iPrOH adsorbed on bare rutile TiO2(110), 0.87 intact molecules per nm² by ωB97M-V//r2SCAN+rVV10 (remark: depends on the slab's thickness) → binding energy to the surface (negative if bound) -1.55 eV
SiCl4 adsorbed on the PF3-precovered Si-terminated NiSi2(111) surface (1.7 PF3/nm²), lateral cell area: 1.15 nm² by rev-vdW-DF2 (remark: this method missed its lab check on clean surfaces) → ΔE_ads (negative for stable adsorption) -0.46 eV, coverage-induced change in adsorption energy from the clean surface (positive if weaker) -0.05 eV
HBr on Al-terminated Al3Ta(110) with 7.2 Br atoms per nm² preadsorbed, lateral cell area: 1.4 nm² by RPBE//rev-vdW-DF2 (remark: the same calculation in rev-vdW-DF2 missed its lab check on clean surfaces; the surface itself rearranges; the layer has a lower arrangement that the search missed; may include a further rebuilding of the surface) → ΔE_ads (negative for stable adsorption) 0.03 eV, coverage-induced change in adsorption energy from the clean surface (positive if weaker) 0.06 eV
CH3 adsorbed on Al-terminated RuAl(100) precovered with 2.5 Me-amd per nm², 1.61 nm² cell, Me-amd: N,N'-dimethylacetamidinate by rev-vdW-DF2 (remark: this method missed its lab check on clean surfaces) → ΔE_ads (negative for stable adsorption) -2.39 eV
MeOH adsorbed on fluorinated α-Al2O3(0001), with 5.1 terminal F and 5.1 bridging F per nm², 0.73 intact molecules per nm² by HSE06-D3//r2SCAN+rVV10 (remark: not checked against measurements; a bond of the surface opens) → binding energy to the surface (negative if bound) -1.50 eV
SiH2I2 on Si-terminated NbSi2(10-12) with 5.2 I atoms per nm² preadsorbed, lateral cell area: 1.53 nm² by optB88-vdW//rev-vdW-DF2 (remark: the same calculation in rev-vdW-DF2 missed its lab check on clean surfaces; the surface itself rearranges) → ΔE_ads (negative for stable adsorption) -0.83 eV
SiH4 adsorbed on Si-terminated Mo3Si(110) precovered with 7.4 Br per nm², 1.35 nm² cell by r2SCAN+rVV10//rev-vdW-DF2 (remark: the same calculation in rev-vdW-DF2 missed its lab check on clean surfaces) → ΔE_ads (negative for stable adsorption) -0.19 eV
Hf(NMe2)4 adsorbed on GaAs(110), with one OH on each top Ga and one H on each top As, 0.74 intact molecules per nm² by ωB97M-V//r2SCAN+rVV10 (remark: not checked against measurements; the surface is metastable, as it has a lower form; at best metastable, as a reacted form is lower in r2SCAN+rVV10; a bond of the surface opens) → binding energy to the surface (negative if bound) -2.03 eV
GeH4 adsorbed at the bare (10-10) facet of GaN, 1.01 intact molecules per nm² by RPBE-D3//r2SCAN+rVV10 (remark: not checked against measurements; at best metastable, as a reacted form is lower in r2SCAN+rVV10) → binding energy to the surface (negative if bound) -0.43 eV
AlH2(N(CH3)2) adsorbed on Al-terminated D023-ZrAl3(110) by optB88-vdW//rev-vdW-DF2 (remark: the same calculation in rev-vdW-DF2 missed its lab check) → ΔE_ads (negative for stable adsorption) -2.48 eV, ΔE_f [Al(s), CH4(g), NH3(g), H2(g) reference] -0.32 eV
NO adsorbed on hydroxylated monoclinic HfO2(-111), with 2.3 terminal OH, 2.3 bridging OH and 2.3 H2O per nm², coverage 0.76 per nm², intact by ωB97M-V//r2SCAN+rVV10 (remark: not checked against measurements) → binding energy to the surface (negative if bound) -0.37 eV
SiHCl3 on the Si-terminated IrSi(011) surface (axes b < a < c) with a precoverage of 19.1 Ir per nm², lateral cell area: 1.57 nm² by optB88-vdW//rev-vdW-DF2 (remark: the same calculation in rev-vdW-DF2 missed its lab check on clean surfaces; the surface itself rearranges; it may split as it lands) → ΔE_ads (negative for stable adsorption) -0.74 eV
Al(Me-amd)Cl2 adsorbed on Al-terminated Ni2Al3(10-11), Me-amd: N,N'-dimethylacetamidinate by optB88-vdW//rev-vdW-DF2 (remark: the same calculation in rev-vdW-DF2 missed its lab check) → ΔE_ads (negative for stable adsorption) -2.84 eV, formation energy with Al(s), CH4(g), NH3(g), HCl(g) and H2(g) as reference species -2.25 eV
CoCp2 adsorbed on bare AlN(10-10), coverage 1.08 per nm², intact by rev-vdW-DF2//r2SCAN+rVV10 (remark: not checked against measurements; partly dissociated, with a bond stretched by over 18%; at best metastable, as a reacted form is lower in r2SCAN+rVV10) → binding energy to the surface (negative if bound) -1.76 eV
O3 adsorbed on Rh(111) precovered with 9.9 CO per nm², 1.01 nm² cell by optB88-vdW//rev-vdW-DF2 (remark: the same calculation in rev-vdW-DF2 missed its lab check on clean surfaces; it may split as it lands) → ΔE_ads (negative for stable adsorption) -2.21 eV
Si2Cl6 on Si-terminated tetragonal MoSi2(112) with 16.9 preadsorbed Si atoms/nm², lateral cell area: 1.24 nm² by RPBE//rev-vdW-DF2 (remark: the same calculation in rev-vdW-DF2 missed its lab check on clean surfaces; the surface itself rearranges; the layer rearranges into a lower form than its reference; the layer has a lower arrangement that the search missed) → ΔE_ads (negative for stable adsorption) 0.57 eV, coverage-induced change in adsorption energy from the clean surface (positive if weaker) 0.19 eV
Si3H8 adsorbed on Si-terminated C54-TiSi2(111) precovered with 4.4 CH3CH(CH3)O per nm², 1.36 nm² cell by r2SCAN+rVV10//rev-vdW-DF2 (remark: the same calculation in rev-vdW-DF2 missed its lab check on clean surfaces; the surface itself rearranges; the layer rearranges into a lower form than its reference; an adsorbed state may be short-lived; it may split as it lands; the search may have missed a lower arrangement of the layer) → ΔE_ads (negative for stable adsorption) -0.32 eV
MoO2Cl2* on Al-precovered Mo(321), 5.4 Al nm⁻², lateral cell area: 1.11 nm² by r2SCAN+rVV10//rev-vdW-DF2 (remark: the same calculation in rev-vdW-DF2 missed its lab check on clean surfaces; it may split as it lands) → ΔE_ads (negative for stable adsorption) -5.64 eV
NiCp(NO) adsorbed on Al/Ni-terminated NiAl(110) precovered with 4.3 C2H5 per nm², lateral cell area: 0.94 nm² by r2SCAN+rVV10//rev-vdW-DF2 (remark: the same calculation in rev-vdW-DF2 missed its lab check on clean surfaces; the layer rearranges into a higher form than its reference, and a lower one may exist) → ΔE_ads (negative for stable adsorption) -2.47 eV, coverage-induced change in adsorption energy from the clean surface (positive if weaker) 0.04 eV
Al(C2H5)3_ad on the Al3Sc(111) facet terminated by both Al and Sc and already bearing C2H5 at a surface density of 5.2 nm⁻², lateral cell area: 1.16 nm² by r2SCAN+rVV10//rev-vdW-DF2 (remark: the same calculation in rev-vdW-DF2 missed its lab check on clean surfaces) → ΔE_ads (negative for stable adsorption) -0.69 eV
Si2H6 on a Si(100)-(2×1) slab whose dimers each hold one NH2 and one H, with all NH2 on the same side of the row, 0.85 intact molecules per nm² by RPBE-D3//r2SCAN+rVV10 (remark: not checked against measurements; at best metastable, as a reacted form is lower in r2SCAN+rVV10) → binding energy to the surface (negative if bound) -0.29 eV
ZrCl4 adsorbed on bare 4H-SiC(11-20), coverage 0.93 per nm², intact by HSE06-D3//r2SCAN+rVV10 (remark: the same calculation in r2SCAN+rVV10 missed its lab check) → binding energy to the surface (negative if bound) -3.57 eV
CH3CH(CH3)OH on PF3-precovered Ru(0001) (2.9 PF3/nm²), lateral cell area: 1.02 nm² by RPBE//rev-vdW-DF2 (remark: the same calculation in rev-vdW-DF2 missed its lab check on clean surfaces) → ΔE_ads (negative for stable adsorption) -0.02 eV, coverage-induced change in adsorption energy from the clean surface (positive if weaker) 0.00 eV
SiH3Cl adsorbed on Si-terminated tetragonal WSi2(112) precovered with 12.9 O per nm², 1.24 nm² cell by RPBE//rev-vdW-DF2 (remark: the same calculation in rev-vdW-DF2 missed its lab check on clean surfaces; the surface itself rearranges; it may split as it lands; may include a further rebuilding of the surface) → ΔE_ads (negative for stable adsorption) 0.16 eV